gas-phase dissociative electron attachment e⁻ + TiCpMe3 → TiMe3 + Cp⁻
functional: r²SCAN-D4//ωB97X-D3(BJ)
remark: not checked against measurements
thermochemical onset at 0 K: 2.04 eV

loss of O⁻ from Ti(O)H on gas-phase electron attachment to leave neutral TiH
functional: CCSD(T)//ωB97X-D3(BJ)
remark: not checked against measurements; some of this molecule's thresholds have a large triples correction
thermochemical onset at 0 K: 5.86 eV